Simulation summary

Formula  Symmetry  System  Theory  Result
Cu5AuIn2  I4/mmm, #139  -  r2SCAN meta-GGA  density of electronic states g(E) within roughly 0.2 eV on either side of the Fermi level 0.268 states/eV per atom
SrNiF6  R-3m, #166  -4.5% biaxial strain in the (11-20) plane, other dimensions held  HSE06 hybrid DFT  theoretical E_gap 3.8 eV
ZrIrP  P-62m  -  GGA-PBEsol  wavenumber of the lowest-lying optical phonon at the Brillouin zone centre (negative if imaginary) 66.47 cm^-1
Zr4GaGeC2  P-6m2, #187  -  HSE03  theoretical E_gap 0.0 eV